## La6AsO12 (R-3)
r2SCAN meta-GGA results
spin wave stiffness: 507 meV Å²
exchange stiffness: 0.67 pJ/m

## Ru5MoV6 (Cmmm, No. 65)
r2SCAN meta-GGA results
spin wave stiffness: 2030 meV Å²
exchange stiffness: 15 pJ/m

## Ru6V5Ti (Immm, No. 71)
r2SCAN meta-GGA results
spin wave stiffness: 1310 meV Å²
exchange stiffness: 12 pJ/m

## Nb2Ni3Si (R-3m)
r2SCAN meta-GGA results
spin wave stiffness: 627 meV Å²
exchange stiffness: 9.2 pJ/m

## VPN3 (Amm2, No. 38)
r2SCAN meta-GGA results
spin wave stiffness: 179 meV Å²
exchange stiffness: 1.1 pJ/m

## ScSr2O4 (I4/mmm, No. 139)
r2SCAN meta-GGA results
spin wave stiffness: 952 meV Å²
exchange stiffness: 3.6 pJ/m

## cubic perovskite BaRuO3 (Pm-3m)
r2SCAN meta-GGA results
spin wave stiffness: 408 meV Å²
exchange stiffness: 5.6 pJ/m

## MnNaRb2Br6 (Fm-3m, No. 225)
r2SCAN meta-GGA results
spin wave stiffness: 300 meV Å²
exchange stiffness: 1.6 pJ/m

## MnLiBr4 (P2/m, No. 10)
r2SCAN meta-GGA results
spin wave stiffness: 104 meV Å²
exchange stiffness: 1.1 pJ/m

## Cr2BiBaO8 (C2/m, No. 12)
r2SCAN meta-GGA results
spin wave stiffness: 644 meV Å²
exchange stiffness: 1.2 pJ/m

## Ba3TaO6 (C2/m)
r2SCAN meta-GGA results
spin wave stiffness: 571 meV Å²
exchange stiffness: 1.3 pJ/m

## CeNaK2F8 (I-4m2, No. 119)
r2SCAN meta-GGA results
spin wave stiffness: 234 meV Å²
exchange stiffness: 0.48 pJ/m

## Os2RbO8 (P-1, No. 2)
r2SCAN meta-GGA results
spin wave stiffness: 132 meV Å²
exchange stiffness: 0.30 pJ/m

## RuCo3Hf2 (R-3m, No. 166)
r2SCAN meta-GGA results
spin wave stiffness: 538 meV Å²
exchange stiffness: 10 pJ/m

## Ir2In2O7 (Fd-3m, No. 227)
r2SCAN meta-GGA results
spin wave stiffness: 417 meV Å²
exchange stiffness: 2.7 pJ/m

## Fe3V2Ta (P4/mmm, No. 123)
r2SCAN meta-GGA results
spin wave stiffness: 1670 meV Å²
exchange stiffness: 25 pJ/m

## Zn5ZrSc2 (I4/mmm, No. 139)
r2SCAN meta-GGA results
spin wave stiffness: 626 meV Å²
exchange stiffness: 0.96 pJ/m

## PdCrHf2 (P4/mmm, No. 123)
r2SCAN meta-GGA results
spin wave stiffness: 903 meV Å²
exchange stiffness: 5.7 pJ/m

## Sn2InBa3O9 (P-3m1, No. 164)
r2SCAN meta-GGA results
spin wave stiffness: 737 meV Å²
exchange stiffness: 1.3 pJ/m

## Fe3MgSr4O12 (Im-3m, No. 229)
r2SCAN meta-GGA results
spin wave stiffness: 366 meV Å²
exchange stiffness: 6.7 pJ/m

## IrTi3Hf2 (P63/mmc, No. 194)
r2SCAN meta-GGA results
spin wave stiffness: 154 meV Å²
exchange stiffness: 0.54 pJ/m

## FeAg2F6 (P42/mnm, No. 136)
r2SCAN meta-GGA results
spin wave stiffness: 226 meV Å²
exchange stiffness: 2.9 pJ/m

## double perovskite ReMnBa2O6
r2SCAN meta-GGA results
spin wave stiffness: 277 meV Å²
exchange stiffness: 3.2 pJ/m

## Ir2CaSr3O9 (P21/c, No. 14)
r2SCAN meta-GGA results
spin wave stiffness: 154 meV Å²
exchange stiffness: 1.2 pJ/m